Calculated properties

At the r²SCAN+rVV10 level, Tl2HgCl2 (space group Cmcm) shows an average QTAIM charge of Tl of 0.70 e, an average QTAIM charge of Hg of 0.01 e and an average QTAIM charge of Cl of -0.70 e. According to r2SCAN, Ta₅Ge (space group Cmmm) has a Ta 5d orbital occupancy per atom of 4.0, an occupied Ta 5d band center relative to the Fermi level of -1.94 eV, a Ge 4s orbital occupancy per atom of 1.3, an occupied Ge 4s band center relative to the Fermi level of -9.54 eV, a Ge 4p orbital occupancy per atom of 3.1 and an occupied Ge 4p band center relative to the Fermi level of -3.62 eV. At the r2SCAN level, MgPd12In3 (space group P4/mmm) shows a NN Mg–Pd separation of 2.78 Å, a closest Pd–Pd contact distance of 2.78 Å and a NN Pd–In separation of 2.82 Å. At the r2SCAN level, Y4CuS3 (space group Cmmm) shows a DOS at the Fermi level of 0.63 per eV per atom. According to GW (G0W0 from r²SCAN), BaSi₆N₈ (space group Imm2) has a calculated direct band gap of 5.63 eV, a quasiparticle renormalization factor Z at the VBM of 0.79, a Z factor at the conduction band edge of 0.83, a bandgap calculated with spin–orbit coupling (SOC) of 5.23 eV and a calculated SOC-corrected minimum direct gap of 5.63 eV. At the r2SCAN level, La₃O₂N (space group Fddd) shows a free-carrier plasma frequency of 4.92 eV, a root-mean-square Fermi velocity of 6.89 ×10⁵ m/s, a bulk resistivity × electron mean free path of 14.8 ×10⁻¹⁶ Ω m², a min. plasma freq. of 4.89 eV, a maximum plasma frequency of 4.95 eV and a ρλ along the most favorable axis of 14.5 ×10⁻¹⁶ Ω m². According to r²SCAN+rVV10, C₁₄H₉Cl₃N₂OS (space group P1̄) has an energy spacing of the two uppermost valence bands of 0.00 eV. According to r²SCAN+rVV10, Tl₅Os₂Br₁₂ (space group P1̄) has a μ_0M_s of 0.015 T and a spin polarization of the density of states at the Fermi level of -38 %. At the r2SCAN level, Ca2YPd3 (space group Cmmm) shows an unscreened plasma energy of the conduction electrons of 4.92 eV, a minimum Drude plasma frequency over polarization directions of 4.78 eV, a lowest plasmon frequency of 9.96 eV, a plasmonic figure of merit −ε′/ε″ at 633 nm of 1.2, a solar-weighted absorptance of an optically thick sample of 34 % and a T_vis of a 10 nm film of 48 %. At the r²SCAN+rVV10 shifted to the HSE06 gap level, RbAgCeCl₆ (space group P3̄1c) shows a refractive index for 589 nm light polarised normal to the c axis of 2.40 and a refractive index n in the crystallographic c direction at λ = 589 nm of 1.85. At the r2SCAN level, La₂Ni₁₆Al (space group R3m) (remark: metallic, and in good metals electrons carry most of the heat) shows a Pugh's ductility index (B/G) of 2.14, a compressional wave velocity of 5.43 km s⁻¹, a shear sound velocity of 2.92 km s⁻¹, a Debye-averaged speed of sound of 3.26 km s⁻¹, a Debye temperature T_D of 414 K and a theoretical minimum κ_L of 1.1 W m-1 K-1. According to r2SCAN, LuCoC (space group P4₂/mmc) has an average QTAIM charge of Lu of 1.78 e, an average QTAIM charge of Co of -0.06 e and an average QTAIM charge of C of -1.72 e. According to r²SCAN+U, YbTi(PO₄)₂ (space group C2/m) has a formation energy of -3.02 eV per atom. At the r2SCAN level, SrCa₂Au₃ (space group Cmmm) shows a size of the Ca NMR quadrupolar coupling C_Q of 0.493 MHz and a highest Ca NQR frequency of 0.104 MHz. At the r2SCAN level, Pd₁₂Al₃Sb (space group P4/mmm) shows an electric field gradient (EFG) V_zz at antimony nuclei of 4.13 ×10²¹ V/m², an asymmetry parameter η of the Sb EFG tensor of 0.00, a size of the Sb NMR quadrupolar coupling C_Q of 54.2 MHz and a highest Sb NQR frequency of 16.3 MHz. At the r2SCAN level, Sr₃AlHO₄ (space group I4/mcm) shows a mean atoms-in-molecules (AIM) basin volume for Sr of 16.4 Å3, a mean atoms-in-molecules (AIM) basin volume for Al of 3.5 Å3, a mean atoms-in-molecules (AIM) basin volume for O of 15.9 Å3 and a mean atoms-in-molecules (AIM) basin volume for H of 10.7 Å3. At the r²SCAN+rVV10 level, TlCePdSe₃ (space group P2₁/m) shows an unscreened plasma energy of the conduction electrons of 1.44 eV, a minimum Drude plasma frequency over polarization directions of 0.17 eV, a lowest plasmon frequency of 13.35 eV, a solar-weighted absorptance of an optically thick sample of 68 %, a T_vis of a 10 nm film of 49 % and a width of the photon-energy range with hyperbolic dispersion of 0.10 eV. According to r²SCAN+rVV10, RbMgRuCl₆ (space group P312) has an in-plane electron effective mass m*_ab of 22 mₑ. According to r2SCAN, ZrCoPdIn (space group F4̄3m) has a formation energy of -0.52 eV per atom. According to r2SCAN, Ti₅Nb₂Mo₄ (space group P1̄) has a free-carrier plasma frequency of 3.83 eV, a root-mean-square Fermi velocity of 2.79 ×10⁵ m/s, a bulk resistivity × electron mean free path of 10.5 ×10⁻¹⁶ Ω m², a min. plasma freq. of 3.58 eV, a maximum plasma frequency of 4.13 eV and a ρλ along the most favorable axis of 8.98 ×10⁻¹⁶ Ω m². According to r2SCAN, rock-salt ytterbium monosulfide (space group Fm3̄m) has an Im ε_inter at ħω = 3 eV of 2.3 and an Im ε_inter at ħω = 5 eV of 4.4. According to r²SCAN+SOC, Fr₂Rb₅O₂Br₃ (space group I4/mmm) has a VB spin splitting of 0.00 meV, a spin-splitting parameter α of the valence band of 0.00 eV Å, a conduction-electron spin splitting of 0.00 meV and a conduction-band spin-splitting coefficient α of 0.00 eV Å. According to r2SCAN, V₂MnNi₉ (space group P4/mmm) has an electric field gradient (EFG) V_zz at vanadium nuclei of 0.66 ×10²¹ V/m², an asymmetry parameter η of the V EFG tensor of 0.00, a size of the V NMR quadrupolar coupling C_Q of 0.830 MHz, a highest V NQR frequency of 0.178 MHz, an electric field gradient (EFG) V_zz at manganese nuclei of 0.56 ×10²¹ V/m² and an asymmetry parameter η of the Mn EFG tensor of 0.00. According to r2SCAN, BaInSn (space group P3m1) has a size of the In NMR quadrupolar coupling C_Q of 28.6 MHz, a highest In NQR frequency of 4.77 MHz, an electric field gradient (EFG) V_zz at tin nuclei of -2.50 ×10²¹ V/m² and an asymmetry parameter η of the Sn EFG tensor of 0.00.